Simulation summary

[r²SCAN with HSE06 band edges] PbTiO3 (lead titanate) (C2/c, no. 15), hydrogen interstitial defect, under the most favorable growth conditions for the defect: formation energy with Fermi level at valence band top (charge -1) = 4.23 eV
[r²SCAN with HSE06 band edges] BaTi2F10 (C2/c, no. 15), titanium-site tantalum (remark: further charges may be stable; Its formation energy is below zero at every Fermi level, so either the crystal takes up this defect in bulk, or a competing phase that would limit it isn't listed): transition level above valence band (+1/0) = 4.60 eV, transition level below conduction band (+1/0) = 1.60 eV
[r²SCAN+rVV10 with HSE06 band edges] Sr4SeS3 (C2/m, no. 12), sulfur vacancy, crystallographic site 2d, (x, y, z) = (0, 0.5, 0.5) (remark: further charges may be stable): unpaired electrons (charge +2) = 0.00, unpaired electrons (charge +1) = 1, unpaired electrons (charge 0) = 0.00
[HSE] Ba3TiS5 (I4/mcm), Nb on Ti's site (remark: further charges may be stable): transition level above valence band (+1/0) = 1.67 eV, transition level below conduction band (+1/0) = 0.54 eV
[DD-RSH-CAM] Fr3Lu(PO4)2 (P-3m1, no. 164), hydrogen interstitial defect: transition level above valence band (+1/-1) = 5.93 eV, transition level below conduction band (+1/-1) = 2.30 eV
[r²SCAN+rVV10 with HSE06 band edges] Mg3TeSe2 (Cc, no. 9), selenium-site bromine, Wyckoff site 4a, (x, y, z) = (0.39, 0.25, 0.63), atomic chemical potentials minimizing the defect formation energy: formation energy with Fermi level at valence band top (charge +1) = -1.70 eV, formation energy with Fermi level at valence band top (charge 0) = 1.48 eV, formation energy with Fermi level at valence band top (charge -1) = 5.00 eV
[HSE] Si2N2O (Cmc21), B on Si's site next to a vacancy of N (remark: B_Si–v_N can rearrange into a lower defect): transition level above valence band (0/-2) = 5.33 eV, transition level below conduction band (0/-2) = 1.27 eV
[r²SCAN] NbV2S (Cmcm, no. 63), (010)-oriented surface, top layer S, then 2 V: surface energy = 1.99 J/m²
[r²SCAN with HSE06 band edges] Ba2YTaO6 (Fm-3m), Y vacancy, in the growth that favours it most (remark: The perfect crystal gains by a distortion that a defect or a carrier set off in another calculation, so it is probably unstable at 0 K, and these numbers are for the undistorted form): formation energy with Fermi level at valence band top (charge 0) = 4.20 eV, formation energy with Fermi level at valence band top (charge -1) = 6.15 eV, formation energy with Fermi level at valence band top (charge -3) = 7.74 eV
[r²SCAN] ErPdSn (Pnma, no. 62), (100)-oriented surface, top layer Er, then PdSn: work function = 2.84 eV
[r²SCAN] GaAl3As4 (P-43m, no. 215), (100)-oriented surface, top layer Al (out of GaAl), then 2 As, from the bulk band edges: electron affinity = 3.92 eV
[r²SCAN] alpha-triphosphorus pentanitride (C2/c, no. 15), (100)-oriented surface, top layer N, then PN, from the bulk band edges: electron affinity = 2.56 eV